Simulation summary

Calculations on interstitial C in IrO2 (space group P42/mnm) (another low site, C takes a site of O and pushes that atom out, C next to 1 O, host O displaced off the lattice sites, 0.46 Å from the nearest ideal O site) with r2SCAN+rVV10 on rescaled r2SCAN geometries (remark: not checked against measurements) yield an energy relative to r2SCAN's most stable site (C next to 1 O, host O displaced off the lattice sites), without zero-point energy of 0.12 eV.
With r2SCAN+rVV10 on rescaled r2SCAN geometries, we obtain for a chlorine interstitial defect (Cl_i) in MoSi2 (space group I4/mmm) (competing low-energy geometry, Cl_Si plus the kicked-out Si in an off-lattice position, Cl coordination: 5 Mo + 5 Si, d(Cl–nearest ideal Si site) = 0.22 Å) (remark: not checked against measurements) a ZPE-uncorrected site energy measured from the r2SCAN-preferred chlorine site (coordination of 2 Mo and 6 Si) of 0.09 eV.